First-principles data

1. hexagonal CaNiZn [No. 189]: r2SCAN shear modulus 29 GPa, Young's modulus 76 GPa
2. PrAgAl2 [R-3m]: r2SCAN shear modulus 43 GPa, Young's modulus 110 GPa
3. cubic Rh₆In₂Si [No. 225]: r2SCAN shear modulus 51 GPa, Young's modulus 140 GPa
4. trigonal Na₂Pt(OH)₆ [No. 147]: r2SCAN+rVV10 shear modulus 23 GPa, Young's modulus 58 GPa
5. In5As3Se3 [Cm]: r2SCAN+rVV10 shear modulus 21 GPa, Young's modulus 52 GPa
6. orthorhombic CdInAsS [No. 31]: r2SCAN shear modulus 23 GPa, Young's modulus 60 GPa
7. cubic Fe₁₃Si₃ [No. 221]: r2SCAN shear modulus 47 GPa, Young's modulus 130 GPa
8. tetragonal Y₄HfN₅ [No. 79]: r2SCAN shear modulus 138 GPa, Young's modulus 331 GPa
9. monoclinic Bi₃AsTe₂ [No. 15]: r2SCAN+rVV10 shear modulus 14 GPa, Young's modulus 38 GPa
10. tetragonal ScAsTe [No. 129]: r2SCAN shear modulus 38 GPa, Young's modulus 96 GPa
11. tetragonal Ca₆CdMnO₈ [No. 123]: r2SCAN+U shear modulus 79 GPa, Young's modulus 195 GPa
12. orthorhombic NiRu₃Al₄ [No. 47]: r2SCAN shear modulus 121 GPa, Young's modulus 304 GPa
13. Mn2FeO5 [P21/m]: r2SCAN+U shear modulus 71 GPa, Young's modulus 186 GPa
14. tetragonal Ca₂PbGe₂ [No. 127]: r2SCAN shear modulus 25 GPa, Young's modulus 64 GPa
15. cubic UB₁₂ [No. 225]: r2SCAN shear modulus 234 GPa, Young's modulus 527 GPa
16. Ca3UN4 [I4/mmm]: r2SCAN shear modulus 80 GPa, Young's modulus 199 GPa